First-principles data

Compound; Case; Theory; Remark; Result
fcc Cu(111) / Mo-terminated A15 Mo3Al(001) junction; listed bottom to top, 18:4 surface-cell match, strain ≤ 2.2%, close-packed rows parallel; LAK + Landauer transport; "the same calculation in r2SCAN missed its lab check on sharp joins of pure metals; an idealized interface"; "area-specific resistance 2.11 fΩ m²; R̄ (incident from bottom Cu) 73.6 %; R̄ (incident from the upper Mo3Al) 50.6 %; areal Landauer conductance 0.2940 ×10¹⁵ S/m²"
amorphous indium-zinc oxide (1:1 In:Zn); "O atom (bonded to 3 In; to 3 In and 1 Zn without the defect; 2.99 Å from the defect) at an O vacancy (charge 0; the missing O was bonded to 2 In and 1 Zn; nearest metals Zn at 1.7 Å, In at 1.7 Å, In at 2.1 Å, In at 3.2 Å and In at 3.4 Å)"; r2SCAN; "such values missed their lab check; a learned potential made the glass"; "C_Q(¹⁷O) 4.79 MHz; quadrupolar asymmetry parameter η_Q 0.53"